First-principles data

LaY₅Sb₃As₃ (space group Cm, No. 8) by DFT (r2SCAN) -> calculated E_gap 0.00 eV
CoNiCu (space group P4mm), (110) surface, 3.5 Å film by DFT-PBEsol -> net spin moment 0.82 μB/atom
Co3Si (space group I4/mmm) by optB86b-vdW -> mean density of states in a window of roughly ±0.2 eV centred on EF 1.288 states/eV per atom, mean Fermi velocity ⟨vF⟩ 1.968 10⁵ m/s, spin polarisation in the vicinity of the Fermi level -23.58 %, maximum spin magnetic moment on a single atom 1.155 μB
CoPd₂(001) surface (space group I4/mmm, No. 139), 16.6 Å thick film by DFT-PBEsol -> electron work function 4.97 eV
Cd₄Hg₂Se₅Te (space group P3m1, No. 156), Ga dopant on a Hg site (Ga_Hg) (site 2 of 2), sublattice concentration 1/6 by r2SCAN+D3(BJ) (remark: doubtful: the moment doesn't fit the electron count, so bands are partly filled on this k-mesh) -> net spin magnetic moment per cell 0.556 μB, maximum spin magnetic moment on a single atom 0.047 μB
CaScAu₄ (space group P4/mmm, No. 123), Li dopant on an Au site (Li_Au) (next to 5 Au, 4 Ca and 1 Sc), sublattice concentration 1/16 by hybrid DFT (HSE06) -> mean density of states in a window of roughly ±0.4 eV centred on EF 0.403 states/eV per atom
Ir₃NiSi₂ (space group P4̄m2, No. 115), neutral Ni vacancy defect (Vac_Ni), cell size N_atoms = 24 by AM05 -> mean density of states in a window of roughly ±0.4 eV centred on EF 0.702 states/eV per atom
HfZrCr₄ (space group F4̄3m, No. 216), Mo dopant on a Cr site (Mo_Cr), sublattice concentration 1/16 by DFT (r2SCAN) -> substitution energy E_sub -0.32 eV
PdAu₂Cu₄Sn₅ (space group P3m1, No. 156), neutral Pd on the Sn site (Pd_Sn) (site 5 of 5), relative to the pure elements, supercell of 36 atoms by DFT (r2SCAN) (remark: doubtful) -> E_f 0.08 eV
scheelite-type hafnium germanate, As dopant on a Ge site (As_Ge), doped with 25% arsenic by DFT (r2SCAN) -> calculated widest DOS gap near the Fermi level EF 2.284 eV, calculated energy of the lowest unoccupied state relative to the highest occupied state 0.887 eV
Ru₆CoCuAl₈ (space group P4/mmm, No. 123), neutral Ru vacancy defect (Vac_Ru) (site 4 of 4), relative to the pure elements, supercell of 32 atoms by DFT (LDA) (remark: doubtful: it includes the strain energy of another functional's geometry) -> E_f 1.17 eV
uranyl fluoride (space group R3̄m, No. 166), free-standing 2D crystal, layer number N = 1 by r2SCAN+rVV10+SOC -> ionization potential (IP) 9.08 eV
Sr₄Pd₄Au₄As₄BiSb₃ (space group I4mm, No. 107) by rVV10 (remark: doubtful: it includes the strain energy of another functional's geometry) -> enthalpy of mixing ΔH_mix from the P4/nmm end members SrPdAuAsSb and SrPdAuAsBi -1.946 meV/atom
Pt5Cu2Ga (space group Pbam), (100) surface, 8.1 Å film by BEEF-vdW -> mean density of states in a window of roughly ±0.2 eV centred on EF 0.836 states/eV per atom
W₃Mo₂Si₁₀ (space group I4/mmm, No. 139), As dopant on a Si site (As_Si) (site 3 of 5), doped with 10% arsenic by hybrid DFT (HSE06) -> mean density of states in a window of roughly ±0.4 eV centred on EF 0.136 states/eV per atom
In₂Hf₂O₇ (space group C2/m, No. 12) by DFT (r2SCAN) -> formation enthalpy -2.81 eV atom⁻¹
YAgSSe (space group R3̄m, No. 166) by DFT-PBEsol -> θD from elastic constants 218.5 K
BaCaAl₄O₈ (space group Pm, No. 6) by DD-r2SCANH -> median optical transition energy E_med 15.42 eV
VPd3 (space group Pm-3m), Al substituting for Pd, 1 in 24 by DFT (r2SCAN) -> substitution energy E_sub -1.38 eV
TaWCo₄ (space group P3̄m1, No. 164) by SevenNet-l3i5 (machine-learned potential) -> formation enthalpy -0.16 eV atom⁻¹
Mg₄CdTe₅ (space group R3m, No. 160) by hybrid DFT (HSE06) -> formation enthalpy -0.94 eV atom⁻¹
Rh₂ZnGe (space group Fm3̄m, No. 225) by r2SCAN+D3(BJ)-ATM -> average volume per atom 13.4 Å3/atom
HfZrCoSi₂ (space group I4̄m2, No. 119) by DFT (r2SCAN) -> bulk modulus 142 GPa
LaRuFeSi₂ (space group I4̄m2, No. 119), Zr dopant on a La site (Zr_La), sublattice concentration 1/5 by rSCAN (remark: doubtful: it includes the strain energy of another functional's geometry) -> substitution energy E_sub 0.79 eV
In₄NPAs₂ (space group Pmm2, No. 25), neutral P on the In site (P_In) (next to 2 N), cell size N_atoms = 32 by rev-vdW-DF2 -> calculated energy of the lowest unoccupied state relative to the highest occupied state 0.171 eV
Sc5C (space group R-3m), (11-20) surface, 4.9 Å film by DFT (r2SCAN) -> electron work function 3.15 eV
Al2TaNbO8 (space group Cm), neutral O vacancy (site 6 of 8), 36-atom cell by DD-RSH-CAM -> calculated widest DOS gap near the Fermi level EF 3.459 eV, calculated energy of the lowest unoccupied state relative to the highest occupied state 3.357 eV, net spin magnetic moment per cell 2 μB, maximum spin magnetic moment on a single atom 0.556 μB
Cs₂AgAuCl₂Br₄ (space group I4/mmm, No. 139) by mBEEF -> hole effective mass (harmonic mean over directions) 0.409 m_0
PbSnO3 (space group R-3) by SevenNet-0 (machine-learned potential) -> formation enthalpy -1.49 eV atom⁻¹
Hg₃STe₂(100) surface (space group Cmc2₁, No. 36), 20.0 Å thick film by SG4 -> ionization potential (IP) 4.86 eV
KMnSbI6 (space group P312), (11-20) surface, 3.8 Å film by HISS (remark: doubtful: a label or description may not fit the structure that was computed) -> ionization potential (IP) 6.98 eV
Nb₃W₄Mo(110) surface (space group P4mm, No. 99), 6.7 Å thick film by DFT (r2SCAN) -> electron work function 4.69 eV